Simulation summary

HSE06 run on monoclinic hafnium oxide (space group P21/c, #14), F replacing O complexed with Mg replacing Hf finished: metastable (0/-) charge transition level above the VBM = 0.75 eV, metastable (0/-) charge transition level below the CBM = 4.94 eV
HSE06 run on monoclinic ZrO2 (space group P21/c), Cl on O's site next to Hf on Zr's site (remark: Cl_O–Hf_Zr(+3) has rearranged away from the named sites; the host may rearrange around Cl_O–Hf_Zr(+3)) finished: metastable (3+/2+) charge transition level above the VBM = 0.74 eV, metastable (3+/2+) charge transition level below the CBM = 4.47 eV